ordered AlP0.875Sb0.125 in R3m, No. 160 by LDA → heat of formation -0.5 eV atom⁻¹
Mn3NSn in R-3m, No. 166 by r2SCAN (remark: doubtful: it includes the strain energy of another functional's geometry) → heat of formation -0.3 eV atom⁻¹
CuGeSeTe in P4/mmm, No. 123 by PBEsol → heat of formation -0.1 eV atom⁻¹
MgO3Zn2 in P3m1, No. 156 by PBEsol → heat of formation -1.8 eV atom⁻¹